DFT results

Crystal & Symmetry & System & Functional & Result \\
\hline
InAl7N8 & Cm & interstitial H, an ordered alloy & r2SCAN & nearest-neighbor H-N distance (charge state +1) 1.02 angstrom; nearest-neighbor H-Al distance (charge state -1) 1.75 angstrom \\
hexagonal GaN & - & hydrogen at an interstitial site (Hᵢ) & r2SCAN & nearest-neighbor H-N distance (charge state +1) 1.01 angstrom; nearest-neighbor H-Ga distance (charge state -1) 1.82 angstrom \\